First-principles data

When the NiCu2ZnGa (112) surface (space group I4mm, tetragonal) (non-spin-polarized) is calculated with r2SCAN, the γ_surf is 1.48 J/m2.
When the (021) surface of V2BeSi3 (space group C2221) is calculated with r2SCAN, the γ_surf is 2.29 J/m2.
When the (013) surface of Ir2Al3 (space group Immm) is calculated with r2SCAN, the γ_surf is 1.84 J/m2.
We ran r2SCAN+D4 on the ordered Hf0.5Zr0.5 (10-14) surface (space group R-3m, rhombohedral) and found that its γ_surf is 1.76 J/m2.
When the (112) surface of BaCaSi4 (space group I-4m2) is calculated with r2SCAN, the γ_surf is 0.54 J/m2.
When the (10-17) surface of NaIn2N2 (space group R-3m) is calculated with r2SCAN+rVV10, the γ_surf is 0.94 J/m2.
When the (210) surface of Rb2HfO3 (space group P21) is calculated with r2SCAN (remark: may be polar), the γ_surf is 0.70 J/m2.
We ran r2SCAN on the ordered Hf0.5Ti0.5O2 (111) surface (space group Pbcn, orthorhombic) and found that its γ_surf is 1.22 J/m2.
When the FeB-type ZrGe (001) surface is calculated with r2SCAN, the γ_surf is 1.41 J/m2.
We ran r2SCAN+D3 on the LiBe5NOF12 (100) surface (space group C2, monoclinic) and found that its γ_surf is 0.29 J/m2.
We ran r2SCAN on the AlB2-type TaB2 (10-11) surface and found that its γ_surf is 1.51 J/m2.
We ran r2SCAN on the YHf3C4 (221) surface (space group Pm-3m, cubic) and found that its γ_surf is 2.05 J/m2.
When the Sc2Sb3Te (001) surface (space group P4mm, tetragonal) is calculated with r2SCAN, the γ_surf is 0.38 J/m2.
We ran r2SCAN+rVV10 on the K3AgAl4O8 (101) surface (space group P2_1, monoclinic) (remark: may be polar) and found that its γ_surf is 1.36 J/m2.
We ran r2SCAN on the CaBiAlTiO6 (012) surface (space group Pc, monoclinic) and found that its γ_surf is 1.12 J/m2.
We ran r2SCAN+rVV10 on the MgZn2As2 (10-11) surface (space group P-3m1, trigonal) and found that its γ_surf is 0.62 J/m2.
We ran r2SCAN on the (20-1) surface of Ca3AgSn3 (space group C2/m) and found that its γ_surf is 0.55 J/m2.
We ran r2SCAN+rVV10 on the CsBaLaTe7 (010) surface (space group Cmcm, orthorhombic) and found that its γ_surf is 0.17 J/m2.
When the (001) surface of AgNbO3 (space group C2/m) is calculated with r2SCAN, the γ_surf is 0.63 J/m2.
When the SrAcGaTiO6 (100) surface (space group F-43m, cubic) is calculated with r2SCAN (remark: may be polar), the γ_surf is 1.51 J/m2.
When the (011) surface of Rb2BrCl5 (space group P21/m) is calculated with r2SCAN+rVV10, the γ_surf is 0.21 J/m2.
We ran r2SCAN on the (010) surface of La8Ga2Ti2O19 (space group Pm) and found that its γ_surf is 0.87 J/m2.
When the (110) surface of VMnCoGa (space group F-43m) is calculated with r2SCAN, the γ_surf is 1.88 J/m2.
We ran r2SCAN+rVV10 on the (0001) surface of MgPdO3 (space group R3c) (remark: may be polar) and found that its γ_surf is 2.26 J/m2.